| Formula | Symmetry | Method | Calculated energy band gap [eV] |
|---|---|---|---|
| Li3OF | R-3m, rhombohedral | HSE06 | 6.65 |
| ThI2Br2 | Imma, orthorhombic | HSE06 | 3.39 |
| magnesium sulfide MgS2 | Pnnm, orthorhombic | r2SCAN | 2.32 |
| RbNaIn2Te4 | I422 | DD-RSH-CAM with spin-orbit coupling | 1.82 |
| magnesium indium gallium telluride MgInGaTe4 | R3m, rhombohedral | HSE06 | 0.63 |
| HfLi2Se2S | Immm, orthorhombic | HSE06 | 1.61 |
| potassium phosphide K3P7 | R3c, rhombohedral | HSE06 | 2.97 |
| intermetallic Y3Mg4Ga2 | P-62m, hexagonal | r2SCAN | 0.00 |